| compound | space group | case | method | HSE06 Curie temperature by total-energy mapping [K] |
|---|---|---|---|---|
| MnNiBiTlO6 | Pc | transition: Curie | HSE06 fit to orders, Monte Carlo | 138 |